DFT results

compound, symmetry, case, method, remark, energy of defect formation with the Fermi level at the gap centre [eV]
Pr2O2Te, I4/mmm, "O vacancy, in the growth that favours it most", r2SCAN with HSE06 band edges, further charges may be stable, -0.28
Cu₃In₂GaSe₆, "C2, No. 5", "V_Ga defect, in the growth that favours it most", r2SCAN with HSE06 band edges, -, 1.94
CaZn₂As₂, "P3̄m1, No. 164", "V_Ca defect, in the growth that favours it most", r2SCAN with HSE06 band edges, -, -0.21
CaGa₂Se₄, "Fddd, No. 70", "Seᵢ defect, in the growth that favours it most", r2SCAN with HSE06 band edges, -, 1.11